DFT results

PBE+D3(BJ) run on β-Bi₂Pd, -1.2% uniaxial strain along [110] (remark: without LO-TO splitting) finished: highest zone-center phonon = 108 cm-1